DFT results

Formula, Space group, System, observed, Functional, Remark, Result
In4N3P, Pm, -, -, PET-MAD-S 1.6+D3(BJ) (machine-learned potential), -, formation energy -0.10 eV/atom
V2In, I4/mmm, -2% biaxial strain in the (001) plane, -, DFT (LDA), -, volume 14.7 Å³/atom
rock-salt tantalum(IV) carbide, -, "-1.5% biaxial strain parallel to (110), zero out-of-plane strain", -, MS-PBEl, -, calculated band gap 0.00 eV
ZrTiRh intermetallic, P4/nmm, -, -, DFT-HSE06, -, bulk modulus 162 GPa
Cu2CdGeS2Te2, C2, -, -, DFT-PBEsol, -, bulk modulus 65 GPa
YScPdAg intermetallic, Amm2, -, -, DFT-r2SCAN, -, "density of states within about 0.2 eV of the Fermi level 0.644 states/eV per atom; mean Fermi velocity 3.978 10⁵ m/s; Drude plasma energy (mean over directions) 3.783 eV; resistivity times mean free path, ρλ (mean over directions) 16.14 10⁻¹⁶ Ω m²"
Sc2AlHg intermetallic, Fm-3m, -, -, PET-OMat-S (machine-learned potential), without LO-TO splitting, highest zone-center phonon frequency 245 cm-1
sodium thallium gallium fluoride NaTl2GaF6, P-3m1, -, -, MS2, doubtful: it includes the strain energy of another functional's geometry, formation energy -2.19 eV/atom
zirconium cobalt germanide ZrCoGe, P4/nmm, -, -, DFT-PBEsol, -, bulk modulus 166 GPa
Sc2Se2Te, Immm, -, -, evGW@r2SCAN, -, calculated band gap 2.23 eV
Cu2CrInO4, C2/m, -, -, DFT-PBEsol, not the ground state; doubtful, hole mass (harmonic mean over directions) 8.973 m_e
hafnium tin sulfide HfSnS4, P-3m1, "biaxial ε∥ = +1.5%, (0001) plane", -, vdW-DF-cx, -, "energy relative to the unstrained cell 4.812 meV/atom; mean in-plane stress, positive in tension 2.268 GPa"
barium zirconium niobium oxide Ba2ZrNbO6, Fm-3m, at 2 GPa, -, DFT-HSE06, -, calculated band gap 0.00 eV
W3Ir5 intermetallic, Amm2, using the V3Ir5 cell parameters, -, DFT-r2SCAN, without LO-TO splitting, highest zone-center phonon frequency 237 cm-1
TiTa4, R-3m, -, -, DFT-PBEsol, -, bulk modulus 187 GPa
hafnium aluminum nitride Hf2AlN3, Immm, -, -, SCAN, -, density of states within about 0.2 eV of the Fermi level 0.219 states/eV per atom
CaLaCuGa intermetallic, F-43m, -, -, DFT-HSE06, -, lowest optical phonon at the zone centre (negative if imaginary) 70.41 cm⁻¹
Rh3Ni2, C2/m, -, -, DFT-PBEsol, -, bulk modulus 270 GPa
ordered Ge0.25Si0.75, P-6m2, "-3% biaxial strain parallel to (0001), zero out-of-plane strain", -, DFT-PBEsol, -, "energy relative to the unstrained cell 28.05 meV/atom; mean in-plane stress, positive in tension -7.733 GPa"
Pd2CuAl4, P4/mmm, -, -, PET-MAD-S 1.6 (machine-learned potential), without LO-TO splitting, highest zone-center phonon frequency 327 cm-1
sodium gold selenide Na3AuSe2, R-3c, -, -, DFT-PBEsol, -, elastic Debye temperature 181.7 K
potassium metaniobate, P4mm, -, "KNbO3 (Amm2): electronic permittivity = 4.69, refractive index = 2.33 (at 633 nm); KNbO3 (orthorhombic, Amm2): size of the birefringence = 0.1789 (single crystal, at 532 nm)", HLE16, -, mean electronic relative permittivity 5.497; long-wavelength refractive index (mean over directions) 2.345; birefringence (extraordinary less ordinary index) -0.362
ordered YAl0.5In0.5O3, P21/c, -, -, DFT-PBEsol, -, lowest optical phonon at the zone centre (negative if imaginary) 94.22 cm⁻¹; mean electronic relative permittivity 4.396; long-wavelength refractive index (mean over directions) 2.097
titanium molybdenum germanide TiMoGe, Pmm2, -, -, PBEsol+SOC, -, density of states within about 0.2 eV of the Fermi level 0.562 states/eV per atom